Calculations on boron at an interstitial site (B(i)) in diamond cubic silicon in Fd-3m (charge 0, spin 1/2, about Cs symmetry, nucleus: Si with 1 B at 2.02 Å and 3 Si at 2.35 to 2.38 Å, 2.02 Å from the atom with the most spin) with r²SCAN on HSE06 geometries (remark: this charge is never the stable one; the isotropic part lacks core polarization) yield a ²⁹Si a_iso of -18.5 MHz and an A_dip(²⁹Si) (A∥ = A_iso + 2A_dip) of -0.66 MHz.
Calculations on the complex formed by oxygen at an interstitial site and a silicon monovacancy (O(i)–V(Si)) in beta-silicon nitride (charge -3, spin 1/2, about Cs symmetry, nucleus: Si with 4 N at 1.62 to 1.79 Å, 4.82 Å from the atom with the most spin) with r²SCAN on HSE06 geometries (remark: the isotropic part lacks core polarization) yield a ²⁹Si a_iso of -3.19 MHz and an A_dip(²⁹Si) (A∥ = A_iso + 2A_dip) of -0.46 MHz.
With PBEsol on HSE06 geometries, we obtain for a gallium substitutional on silicon (Ga(Si)) in 4H-silicon carbide (4H polytype, charge 0, spin 1/2, on the hexagonal site of Si, about C1 symmetry, nucleus: Si with 4 C at 1.87 to 1.91 Å, 1.87 Å from the atom with the most spin) (remark: rough, as it's sensitive to the k-mesh; the isotropic part lacks core polarization) a ²⁹Si a_iso of 8.35 MHz and an A_dip(²⁹Si) (A∥ = A_iso + 2A_dip) of -1.44 MHz.
Calculations on B on Si's site next to a vacancy of Si in zinc-blende SiGe in F-43m (an ordered alloy, charge -1, spin 1, about Cs symmetry, nucleus: Si with 4 Ge at 2.40 to 2.42 Å, 2.42 Å from the atom with the most spin, mean of 2 alike) with r²SCAN on HSE06 geometries (remark: the isotropic part lacks core polarization) yield a ²⁹Si a_iso of -15.5 MHz and an A_dip(²⁹Si) (A∥ = A_iso + 2A_dip) of -2.94 MHz.
With r²SCAN on HSE06 geometries, we obtain for a scandium substitutional on silicon (Sc(Si)) in low quartz (silicon dioxide) (charge 0, spin 1/2, about C1 symmetry, nucleus: Si with 4 O at 1.60 to 1.63 Å, 4.17 Å from the atom with the most spin) (remark: HSE06, which gave the structure, may spread the hole too far; the isotropic part lacks core polarization) a ²⁹Si a_iso of 1.13 MHz and an A_dip(²⁹Si) (A∥ = A_iso + 2A_dip) of -0.14 MHz.
With r²SCAN on HSE06 geometries, we obtain for Ti on Si's site in Si2N2O in Cmc21 (charge -2, spin 1, about C1 symmetry, nucleus: Si with 1 O at 1.64 Å and 3 N at 1.65 to 1.75 Å, 3.07 Å from the atom with the most spin) (remark: this charge is never the stable one; the ground state is unsure; the isotropic part lacks core polarization) a ²⁹Si a_iso of -28.6 MHz and an A_dip(²⁹Si) (A∥ = A_iso + 2A_dip) of -0.82 MHz.